Computed values

ZrTiCo$_{2}$Bi$_{2}$ (P$\bar{4}$m2) by DFT-LDA => formation energy from the elements -0.39 eV per atom
RbK2Co2O4 (F222) by PBE+U => formation energy from the elements -1.45 eV per atom